Calculated properties

| formula | case | theory | remark | result |
|---|---|---|---|---|
| gaseous BMe2(OEt) | name: ethoxydimethylborane | r2SCAN-D4//ωB97X-D3(BJ) | not checked against measurements | vertical ionization energy 9.78 eV; first adiabatic ionization energy 9.10 eV |
| gaseous CoI2 | name: cobalt diiodide | PBE0-D3(BJ)//ωB97X-D3(BJ) | not checked against measurements | vertical ionization energy 9.26 eV; AEA 2.74 eV |
| gaseous Ga(NCO)3 | name: tris(isocyanato)gallium | B2GP-PLYP-D3(BJ)//ωB97X-D3(BJ) | not checked against measurements | vertical ionization energy 11.33 eV; first adiabatic ionization energy 10.92 eV; E(neutral) − E(anion) with both at the neutral equilibrium geometry 0.30 eV; AEA 2.13 eV; vertical detachment energy (VDE) of the anion 3.52 eV |
| gaseous GaH | name: gallium monohydride | B2GP-PLYP-D3(BJ)//ωB97X-D3(BJ) | - | vertical ionization energy 8.37 eV |